Computed values

Task: estimate the r2SCAN result for an O atom (neighbours Ga at 1.82 Å (which has 4 O), Ga at 1.88 Å (4 O), In at 2.22 Å (6 O); 1.54 Å from the defect) at an O vacancy with one H 4.4 Å away (charge +1; as H on metal; the missing O was bonded to 2 Ga and 1 Zn; the metals nearest to the vacant site are Ga at 1.8 Å, Ga at 2.0 Å, Zn at 2.7 Å, Zn at 2.9 Å and Zn at 3.2 Å) in amorphous InGaZnO4 (cooled at 3 K/ps) (remark: not checked against measurements; a learned potential made the glass; without the cell's charged background, about 0.2 eV higher per unit of positive charge; with the core hole its sign may differ).
Answer: ΔEB(O 1s, initial state) with respect to the pristine-film O average 0.51 eV and defect-induced initial-state shift in the O 1s binding energy of the same atom 1.23 eV

Q: What does r2SCAN give for an O atom (bonded to 1 In and 2 Ga; 3.81 Å from the defect) at an O vacancy (charge +2; the missing O was bonded to 1 In and 2 Ga; nearest metals In at 2.2 Å, Ga at 2.4 Å, Ga at 2.8 Å, In at 2.9 Å and In at 3.4 Å) in amorphous InGaO_x (In/Ga = 1/1) (remark: not checked against measurements; a learned potential made the glass; includes a lasting rearrangement of the glass; without the cell's charged background, about 0.2 eV higher per unit of positive charge; with the core hole its sign may differ)?
A: The ΔEB(O 1s, initial state) with respect to the pristine-film O average is -0.45 eV and the defect-induced initial-state shift in the O 1s binding energy of the same atom is -0.02 eV.

Task: estimate the r2SCAN result for an O atom (bonded to 1 In, 1 Ga and 1 Zn; 2.99 Å from the defect) at interstitial H (charge +1; as a hydroxyl; nearest metals Ga at 2.4 Å, Zn at 2.5 Å, Ga at 3.1 Å, Ga at 3.2 Å and Ga at 3.3 Å) in In-Ga-Zn oxide (amorphous, 1:4:1 metal atomic ratio) (remark: not checked against measurements; a learned potential made the glass; includes a lasting rearrangement of the glass; without the cell's charged background, about 0.2 eV higher per unit of positive charge; with the core hole its sign may differ).
Answer: ΔEB(O 1s, initial state) with respect to the pristine-film O average -0.06 eV and defect-induced initial-state shift in the O 1s binding energy of the same atom -0.21 eV

Task: estimate the r2SCAN result for an O atom (bonded to 4 Zn; 3.70 Å from the defect) at an O vacancy holding one H (charge -1; as H on metal; the missing O was bonded to 2 In and 2 Zn; nearest metals Zn at 2.1 Å, In at 2.2 Å, In at 2.3 Å, Zn at 2.8 Å and Zn at 3.0 Å) in amorphous In-Zn oxide (In:Zn = 1:3) (remark: not checked against measurements; a learned potential made the glass; it may ionize in a larger cell; metals trap two of the electrons, and in HSE06 such forms are almost never as stable as charge +1; without the cell's charged background, about 0.2 eV higher per unit of positive charge; with the core hole its sign may differ).
Answer: ΔEB(O 1s, initial state) with respect to the pristine-film O average 0.00 eV and defect-induced initial-state shift in the O 1s binding energy of the same atom 0.04 eV

Q: What does r2SCAN give for an O atom (bonded to 1 Ga and 2 Zn; to 1 Ga and 3 Zn without the defect; 3.21 Å from the defect) at an O vacancy (charge +2; the missing O was bonded to 3 Ga; nearest metals Ga at 2.2 Å, Ga at 2.3 Å, Ga at 2.4 Å, Ga at 2.9 Å and Ga at 3.3 Å) in amorphous GaZnO_x (Ga/Zn = 5/1) (remark: not checked against measurements; a learned potential made the glass; without the cell's charged background, about 0.2 eV higher per unit of positive charge; with the core hole its sign may differ)?
A: The ΔEB(O 1s, initial state) with respect to the pristine-film O average is -0.44 eV and the defect-induced initial-state shift in the O 1s binding energy of the same atom is -0.11 eV.

Task: estimate the r2SCAN result for an O atom (bonded to 3 In and 1 Ga; 2.81 Å from the defect) at an O vacancy holding one H (charge -1; as H on metal; the missing O was bonded to 3 In; nearest metals In at 2.0 Å, In at 2.1 Å, In at 2.3 Å, In at 3.1 Å and In at 3.3 Å) in In-Ga-Zn oxide (amorphous, 4:1:1 metal atomic ratio) (remark: not checked against measurements; a learned potential made the glass; metals trap two of the electrons, and in HSE06 such forms are almost never as stable as charge +1; includes a lasting rearrangement of the glass; without the cell's charged background, about 0.2 eV higher per unit of positive charge; with the core hole its sign may differ).
Answer: ΔEB(O 1s, initial state) with respect to the pristine-film O average 0.53 eV and defect-induced initial-state shift in the O 1s binding energy of the same atom 0.02 eV

Task: estimate the r2SCAN result for an O atom (bonded to 1 Ga and 2 Zn; 3.53 Å from the defect) at interstitial H (charge +1; as a hydroxyl; nearest metals Ga at 2.3 Å, Ga at 2.6 Å, In at 2.7 Å, Ga at 2.8 Å and In at 3.0 Å) in In-Ga-Zn oxide (amorphous, 1:2:1 metal atomic ratio) (remark: not checked against measurements; a learned potential made the glass; without the cell's charged background, about 0.2 eV higher per unit of positive charge; with the core hole its sign may differ).
Answer: ΔEB(O 1s, initial state) with respect to the pristine-film O average -0.15 eV and defect-induced initial-state shift in the O 1s binding energy of the same atom 0.09 eV

Task: estimate the r2SCAN result for an O atom (bonded to 4 In; 3.73 Å from the defect) at an O vacancy holding one H (charge -1; as H on metal; the missing O was bonded to 1 In, 1 Ga and 2 Zn; nearest metals Zn at 1.6 Å, Ga at 1.7 Å, Zn at 2.0 Å, In at 2.6 Å and Zn at 3.2 Å) in amorphous In-Ga-Zn oxide (In:Ga:Zn = 4:2:3) (remark: not checked against measurements; a learned potential made the glass; it may ionize in a larger cell; metals trap two of the electrons, and in HSE06 such forms are almost never as stable as charge +1; without the cell's charged background, about 0.2 eV higher per unit of positive charge; with the core hole its sign may differ).
Answer: ΔEB(O 1s, initial state) with respect to the pristine-film O average -0.07 eV and defect-induced initial-state shift in the O 1s binding energy of the same atom -0.06 eV